Relaxed structures from a DFT study of Sr on Al's site in a stack of amorphous Al2O3 between Mo(110) electrodes with 6.2 more O per nm²

They can include metastable forms and reference structures, such as a clean host or a free molecule. Learned potentials proposed many of the starting structures, and made any amorphous part.

A periodic cell (Al65Mo80O113Sr), relaxed in r2SCAN:
259
Lattice="10.3305 0 0 -0.961 10.8722 0 -0.2995 -0.2662 28.168" pbc="T T T"
Mo 9.451 2.95 0.007
Mo 8.876 5.799 0.006
Mo 3.506 9.896 0.019
Mo 6.979 1.091 0.079
Mo 4.332 1.644 0.065
Mo 1.15 5.253 0.086
Mo 0.901 10.576 0.058
Mo 3.654 7.227 0.16
Mo 2.767 3.397 2.129
Mo 7.533 7.484 2.136
Mo -0.373 9.532 2.088
Mo 7.348 10.134 2.099
Mo 3.028 0.679 2.17
Mo 0.376 1.36 2.221
Mo 8.029 1.985 2.18
Mo 5.403 2.694 2.208
Mo 0.089 4.042 2.216
Mo 7.783 4.752 2.159
Mo 5.151 5.405 2.2
Mo 2.522 6.099 2.183
Mo -0.139 6.843 2.195
Mo 4.926 8.133 2.159
Mo 2.235 8.841 2.236
Mo 4.704 10.79 2.208
Mo 9.491 0.331 4.365
Mo 6.892 1.001 4.423
Mo 4.219 1.676 4.413
Mo 1.576 2.363 4.41
Mo 9.255 3.064 4.428
Mo 6.624 3.703 4.413
Mo 3.985 4.407 4.398
Mo 1.331 5.092 4.405
Mo 9 5.763 4.418
Mo 6.381 6.444 4.378
Mo 3.741 7.126 4.415
Mo 1.085 7.807 4.359
Mo 8.751 8.501 4.381
Mo 6.133 9.169 4.417
Mo 3.516 9.837 4.409
Mo 0.838 10.512 4.401
Mo -0.348 9.519 6.521
Mo 0.38 1.321 6.643
Mo 5.448 2.669 6.618
Mo 2.764 3.349 6.618
Mo 7.791 4.734 6.644
Mo 5.164 5.381 6.616
Mo 2.535 6.034 6.594
Mo -0.139 6.754 6.618
Mo 7.568 7.489 6.581
Mo 2.313 8.785 6.614
Mo 3.039 0.632 6.651
Mo 8.072 1.975 6.659
Mo 0.123 4.017 6.666
Mo 4.968 8.089 6.672
Mo 7.341 10.162 6.689
Mo 4.748 10.789 6.721
Mo 1.108 7.849 8.613
Mo 8.94 5.809 8.714
Mo 8.875 8.53 8.742
Mo 4.21 1.572 8.751
Mo 4.024 4.216 8.799
Mo 1.393 5.041 8.829
Mo 6.303 6.253 8.793
Mo 9.704 0.317 8.858
Mo 6.92 1.019 8.918
Mo 1.652 2.245 8.909
Mo 9.279 3.167 8.85
Mo 6.707 3.545 8.913
Mo 3.712 7.049 8.943
Mo 6.196 8.899 8.942
Mo 3.573 9.655 8.856
Mo 0.929 10.436 8.859
O -0.29 4.731 9.994
O 1.987 6.636 10.009
O 5.202 0.346 10.105
O 7.529 7.585 10.093
O 7.119 10.634 10.099
O 2.376 3.78 10.217
O 4.68 5.669 10.173
O 2.731 0.93 10.292
O -0.012 2.044 10.275
O 4.25 8.436 10.402
O 6.414 4.037 10.934
Al 4.12 0.604 11.471
Sr 0.173 7.337 11.49
Al 5.259 5.102 11.828
O 6.969 1.39 11.864
Al 2.667 3.337 11.869
Al 7.395 7.507 11.94
O 6.238 9.074 11.915
Al 7.87 -0.101 12.006
Al -0.184 2.225 12.043
Al 7.21 3.046 12.147
O 4.009 2.207 12.171
O 8.569 6.193 12.174
Al 4.752 8.172 12.32
O 0.944 9.657 12.262
O 9.684 0.55 12.377
O 5.792 6.68 12.362
O 8.912 3.402 12.503
O 3.577 4.709 12.603
O 2.993 7.47 12.742
O 8.55 8.791 12.692
O 3.573 10.257 12.725
O 0.798 5.58 12.83
O 1.344 2.722 12.873
Al -0.582 10.1 12.883
Al 2.304 9.063 13.153
O 5.993 3.88 13.347
Al 9.436 5.01 13.275
Al 2.412 5.868 13.411
Al 4.649 2.703 13.752
O 6.63 10.593 13.938
O 4.858 8.643 14.217
Al 4.821 10.521 14.242
Al 7.806 9.38 14.301
O 5.559 1.417 14.421
O 8.119 5.375 14.515
O 1.706 8.759 14.734
O -0.822 9.91 14.663
Al 1.649 3.274 14.762
O 0 4.101 14.793
O 3.291 2.522 14.877
Al 6.713 4.381 14.944
O 2.212 5.129 15.046
O 7.332 7.952 15.134
O 7.899 3.061 15.443
O -0.234 7.046 15.496
Al 5.525 7.717 15.642
O 5.797 5.87 15.678
Al 8.37 6.618 15.659
Al 0.138 8.804 15.706
O 3.654 10.54 15.691
Al 4.616 1.54 16.044
O 5.479 3.412 16.129
Al 0.741 5.602 16.093
Al 2.828 9.09 16.086
O 0.89 2.337 16.223
Al 9.533 3.192 16.213
O 3.855 7.727 16.432
Al 7.054 2.65 16.939
O 1.361 9.312 17.023
O -0.521 4.732 17.135
O 6.281 9.152 17.073
O 6.088 1.179 17.172
O 9.196 9.12 17.171
Al 5.506 4.965 17.251
O 8.031 6.671 17.376
O 3.39 1.423 17.512
O 1.66 6.389 17.457
O 8.712 2.143 17.599
Al 1.645 1.738 17.678
Al 7.711 8.369 17.748
O 7.054 4.245 17.836
Al 3.509 6.679 17.812
O 3.801 4.811 17.935
Al 5.611 10.53 17.938
O 5.367 6.619 18.157
Al 0.176 9.572 18.231
Al 8.604 5.213 18.474
O 4.073 9.936 18.587
O 1.08 0.376 18.687
Al 4.059 0.512 18.88
O 1.602 3.011 18.947
Al 1.077 6.791 19.088
O 7.515 0.322 19.322
Al 8.437 1.941 19.334
Al 2.913 4.16 19.269
O 2.903 7.58 19.299
O -0.556 6.243 19.475
O 7.521 8.18 19.544
O 0.244 8.442 19.549
O 9.171 3.76 19.716
Al 6.212 6.845 19.659
O 2.055 10.357 19.936
O 5.031 1.338 20.014
O 7.429 5.664 19.957
O 2.004 5.48 20.065
Al 0.379 3.109 20.214
Al 3.298 9.111 20.173
O 7.097 2.702 20.314
O 9.957 1.46 20.385
Al 9.097 7.665 20.356
Al 1.428 0.058 20.549
O 3.742 3.508 20.676
Al 6.428 0.399 20.805
O 4.873 6.615 20.779
Al 7.684 4.271 20.953
Al 3.107 6.556 20.996
Al 5.385 2.788 21.067
O 4.723 9.631 21.129
O -0.82 9.95 21.382
O 2.589 8.115 21.699
O 1.043 3.585 21.816
Al 9.431 0.515 21.889
O 2.027 0.972 21.877
O 6.06 4.358 21.874
O 6.872 10.574 21.94
O 5.958 1.5 22.238
Al 2.84 3.8 22.231
O 9.075 7.537 22.16
O 8.821 4.723 22.288
O 3.391 5.491 22.444
Al 5.283 5.891 22.43
Al 5.851 9.159 22.415
O 8.841 2.139 22.478
O 6.274 7.459 22.649
Al -0.418 3.479 22.843
Al -0.981 9.174 23.091
Al 3.058 0.934 23.243
Al 7.302 1.921 23.241
O 3.693 2.641 23.261
Al 8.906 6.156 23.28
Al 2.214 8.578 23.348
O -0.229 0.173 23.566
O 2.864 10.205 23.656
O 0.512 8.605 23.861
O 5.342 9.182 24.124
O 7.039 3.296 24.31
O 0.027 5.807 24.266
O 5.138 5.854 24.302
O 7.946 8.98 24.299
O 0.125 3.051 24.415
O 7.6 6.143 24.436
Al 6.619 7.712 24.53
O 7.344 0.817 24.618
O 2.511 7.326 24.592
Al 0.498 1.307 24.76
O 2.22 1.338 24.768
O 2.564 4.333 24.882
Al 4.198 10.301 24.913
Al 3.484 5.878 25.011
Al 6.458 4.813 25.062
Al 3.542 2.696 25.176
Al 0.698 7.286 25.185
Al 7.62 10.541 25.178
O 4.838 1.164 25.272
Al 0.822 4.476 25.349
Al 6.3 2.146 25.522
O 5.134 3.585 25.836
O 9.95 0.469 26.02
O 1.198 5.987 26.43
O 6.617 7.732 26.417
O -0.328 8.114 26.449
O 4.206 9.485 26.463
O 4.097 5.912 26.714
O 0.403 3.468 26.84
O 7.093 4.981 26.789
O 7.38 2.302 26.914
O 6.844 10.39 26.868
O 3.002 2.626 26.952
Mo 5.938 6.362 27.931
Mo 8.434 7.919 27.86
Mo 5.739 8.928 27.938
Mo 9.429 0.236 28.061
Mo 3.901 4.244 28.067
Mo 0.746 7.509 28.138
Mo 1.38 2.148 28.16
Mo 6.286 3.528 28.157
